crystal & case & method & remark & Gibbs energy of the product complex relative to the separated reactants (25 °C) [kJ/mol] \\
\hline
oxidation of the Ge–Si bond in SiGe (modeled as a GeH(SiH$_3$)(OH)-SiH$_3$ cluster) by H$_2$O$_2$ together with F⁻ in aqueous solution & 1 mol dm⁻³ preassociated etchant, 3 further water molecules treated explicitly, oxidation in more than one elementary step & LC-ωPBE-D3(BJ)/SMD//B3LYP-D4 & this method missed its lab check & -421.2 \\
wet-etch cleavage of the B–N linkage in B(NH$_2$)$_2$–NHB(NH$_2$)$_2$ by F⁻ in aqueous solution, a cluster model for boron nitride & with 3 extra explicit water molecules and 1 M etchant, via an associative route & PBE0-D3(BJ)/SMD//B3LYP-D4 & this method missed its lab check & 47.9 \\
Si(SiH$_3$)$_2$(OH)-H + H$_2$O$_2$ + HCl reaction in water oxidizing the Si-H bond (silicon cluster model) & 1 mol dm⁻³ preassociated etchant, 3 further water molecules treated explicitly, oxidation in more than one elementary step & r²SCAN-D4/SMD//B3LYP-D4 & this method missed its lab check & -428.5 \\
breaking of the Si–O bond (SiF$_2$-O in ring SiF$_2$O(SiH$_2$O)$_4$, cluster model of SiO$_2$) by H$_3$PO$_4$ in aqueous solution & with 3 extra explicit water molecules and 1 M etchant, via an associative route & ωB97M-V/C-PCM//B3LYP-D4 & this method missed its lab check & 42.6 \\
aqueous Ga(OH)$_2$(H$_2$O)-PH$_2$ + HCl reaction (Ga–P cleavage, GaP cluster model) & 3 additional explicit water molecules, 1 M preassociated etchant, incoming ligand binds to the metal first & DLPNO-CCSD(T)/CBS//B3LYP-D4 plus ωB97M-V/SMD solvation & this method missed its lab check; includes the metal's uptake of water; the metal may hold too few waters & -46.8 \\
aqueous-phase reaction of OH⁻ with SiH(SiH$_3$)$_2$-SiH$_3$ (Si cluster model) that breaks the Si-Si bond & with 6 extra explicit water molecules and 1 M etchant, via an associative route & ωB97M-V/C-PCM//B3LYP-D4 & this method missed its lab check & -58.6 \\
aqueous SiF$_3$-N(CH$_3$)$_2$ + HF + H$_3$O⁺ reaction (Si–N cleavage, SiCN cluster model) & associative mechanism, 3 additional explicit waters, preformed etchant complex at 1 mol/L & ωB97M-V/C-PCM//B3LYP-D4 & this method missed its lab check & -115.9 \\
Ga–O bond cleavage in Ga(OH)F(H$_2$O)-OGa(OH)$_2$(H$_2$O) (a cluster model of Ga$_2$O$_3$) by HF$_2$⁻ in aqueous solution & 3 additional explicit water molecules, 1 M etchant, pathway in which the metal first binds the incoming group & ωB97M-V/SMD//B3LYP-D4 & this method missed its lab check; includes the metal's uptake of water; the metal may hold too few waters; forms with a further bridge, which can be much lower, were left out & -45.4 \\
the aqueous cleavage of the Si-N bond of Si(NH2)3-N(SiH3)2 (a cluster model of silicon nitride) by NH2O⁻ & 3 further explicit waters, etchant at 1 mol/L, associative path & ωB97M-V/SMD//B3LYP-D4 & this method missed its lab check & -17.7 \\
cleavage of the Si–Si bond in the Si cluster model Si(OH)$_3$-SiH$_2$F by HF in water & with 3 extra explicit water molecules and 1 M etchant, via an associative route & ωB97M-V/C-PCM//B3LYP-D4 & this method missed its lab check & -127.2 \\
F⁻/NH$_4$⁺ attack on the Si–N bond of Si(OSiH$_3$)$_2$(NH$_2$)–NHSiH$_3$ (SiON cluster model) in water & associative mechanism, 3 additional explicit waters, preformed etchant complex at 1 mol/L & ωB97M-V/SMD//B3LYP-D4 & this method missed its lab check & -29.0 \\
Si-O bond-breaking step in wet etching of SiO$_2$ (modeled by the Si(OH)F$_2$-OSiH$_3$ cluster) by liquid water & associative mechanism, in pure water, 2 extra water molecules treated explicitly & PBE0-D3(BJ)/SMD//B3LYP-D4 & this method missed its lab check & 12.3 \\